CaCl2 (space group R-3m) by r2SCAN+D4 -> calculated Eg (direct) 6.219 eV; vs measured: CaCl2 (Pnnm): band gap 10.5 eV (single crystal, XPS and quantum yield)
δ′-NbN, +1.5% uniaxial deformation along [1-100] by CHGNet 0.3.0 (machine-learned potential) -> strain energy 0.641 meV per atom, applied uniaxial stress (σ > 0 for tension) 1.242 GPa
WPd2 (space group Immm) by PBEsol+DMFT -> maximum PM-phase persistent d-shell moment 0.015 Bohr magnetons, largest instantaneous d-shell moment m_inst 0.811 Bohr magnetons, quasiparticle mass enhancement factor m*/mb 1.020
Ba2Pt3 (space group P-3m1) by DFT (PBEsol) -> C33 25.55 GPa, C44 1.89 GPa, maximum zone-centre phonon frequency ω_max of the modelled cell 169.3 1/cm, Poisson's ratio (Voigt–Reuss–Hill average) 0.295